Computed values

According to r2SCAN, MoRu3 (P6_3/mmc) (keeping the MoCo3 lattice) has a lowest optical phonon at the zone centre (negative if imaginary) of 184.6 cm⁻¹.
At the PBEsol level, NaBSiS4 (I-4) shows a lowest optical phonon at the zone centre (negative if imaginary) of 92.06 cm⁻¹, a mean electronic relative permittivity of 5.090, a mean lattice thermal conductivity at 300 K of 2.301 W/(m K), a lattice thermal conductivity across the c axis at 300 K of 2.592 W/(m K), a lattice thermal conductivity along the c axis at 300 K of 1.721 W/(m K) and a mean lattice thermal conductivity at 300 K with a single isotope of each element of 2.305 W/(m K).